Computed values

elementary step CH3CH2I(ad) → CH3CHI(ad) + H(ad) on acac-modified Ru(0001) (ligand density 2.5 nm⁻²), 1.59 nm² cell, acac: acetylacetonate / RPBE//rev-vdW-DF2 (remark: the barrier may be too high, as the path starts above the reactants' lowest state) / reverse barrier height, E_b,rev, from products at infinite separation on the surface: 0.71 eV / transition-state energy relative to the gas-phase reactant: 1.50 eV
hydroxylated monoclinic HfO2(-111) with terminal and bridging OH densities of 2.3 and 2.3 nm⁻² respectively, band of the bend of OH bonded to two Hf (the lower in wavenumber of 2 such; 2 modes per cell) at the reacting site after the step O-H* + MoF6 → O-MoF5* + HF, 1.3 nm² cell / PBEsol (remark: not checked against measurements; other bonds also changed, which the equation doesn't show; the product may have lower forms) / per-cell infrared absorption intensity for light polarized normal to the surface: 18 km/mol
α-cristobalite SiO2(101) with 4.9 single silanols per nm², band of the antisymmetric deformation of CH3 bonded to Si (6 modes per cell) at the reacting site before the step O-SiMe3* + InMe3 → O-InMe2* + SiMe4 (earlier: SiMe3(NMe2) binds at O-H and loses NMe2 as HNMe2), 1.6 nm² cell / PBEsol (remark: not checked against measurements) / per-cell infrared absorption intensity for light polarized normal to the surface: 11 km/mol
unsupported (101) nanosheet comprising 8 cationic layers of orthorhombic Pca21-ZrO2, polar axis c, with 1 × (O replaced by N on the positive face and H⁺ added on the negative face) per 37 Å² cell / HSE06 on r²SCAN+rVV10 geometries (remark: not checked against measurements; the bare film is only metastable; sensitive to the arrangement of H) / change in ionization potential relative to the bare film (from the bulk VBM, averaged over both surfaces): -0.57 eV